DFT results

r2SCAN+rVV10 run on Ag₂SiS₃(001) with an AgBr(100) overlayer finished: ideal work of separation = 0.483 J/m^2, shortest nearest-neighbour distance across the interface = 2.65 Å, interface dipole (ID) = 0.789 eV
r2SCAN+rVV10 run on MgAl₂Se₄(0001) with a KNO₃(11-20) overlayer finished: ideal work of separation = 0.158 J/m^2, shortest nearest-neighbour distance across the interface = 3.13 Å, interface dipole (ID) = 0.00375 eV
r2SCAN+rVV10 run on InSe(0001) (P-6m2) with a Pt(111) overlayer (remark: this method failed a lab check: work of separation) finished: ideal work of separation = 0.863 J/m^2
r2SCAN+rVV10 run on 4H SiC(0001)A with a TaB₂(0001) overlayer (remark: this method failed a lab check: work of separation) finished: ideal work of separation = 5.48 J/m^2